First-principles data

Formula & Symmetry & Case & Theory & Remark & Calculated electronic band gap [eV] & experiment \\
\hline
ZrNbGaC & P-6m2 & - & PBEsol & - & 0.00 & - \\
YWN$_{3}$ & Ama2 & - & GW (G₀W₀@HSE06) & - & 2.71 & - \\
CsKRb$_{2}$Br$_{4}$F$_{4}$ & Amm2 & - & HSE12s & - & 3.66 & - \\
Rb2PbO3 & Cmc21 & on the lattice of Cs2PbO3 & optPBE-vdW & - & 1.14 & - \\
TlNaCu$_{2}$Se$_{2}$ & P-3m1 & same cell size and shape as KNaCu$_{2}$Se$_{2}$ & HSE06 & - & 1.01 & - \\
CoPt$_{2}$Cu & Pmmm & - & HISS & - & 0.00 & - \\
InAlN2 & R-3m & at 6 GPa & HSE06 & - & 3.37 & Al0.5In0.5N (alloy, wurtzite, P63mc): optical gap = 2.56 eV (film, sputtered on sapphire, degenerate n-type 10^20-10^21 cm-3, Burstein-Moss shifted) \\
In$_{3}$RhGa$_{2}$ & Immm & same cell size and shape as Mg$_{3}$RhGa$_{2}$ & HSE06 & doubtful: it relaxed to a cell whose proportions differ from the given one's by over 8% & 0.00 & - \\
BaSi$_{4}$O$_{9}$ & C2 & same cell size and shape as PbSi$_{4}$O$_{9}$ & HSE06 & - & 6.52 & - \\
Cs$_{2}$RbWO$_{3}$F$_{3}$ & R3 & - & PBEsol & - & 4.57 & - \\
NaAlSbH & P6$_{3}$mc & - & HSE06 & - & 2.19 & - \\
cubic TiS2 & Fd-3m & - & HSE06 & - & 0.25 & TiS2 (P-3m1): band gap = 0.2 eV (approximate, degenerate semiconductor) \\
Pb3ZnSTe3 & R3m & on the lattice of Hg3ZnSTe3 & HSE06 & - & 0.00 & - \\
Rb$_{2}$TeO$_{3}$ & P321 & - & DD-r²SCANH & - & 6.54 & - \\
CaMgSe$_{2}$ & R3m & - & HSE06 & - & 3.07 & - \\
BaCaPtAl & R3m & - & HSE06 & - & 0.00 & - \\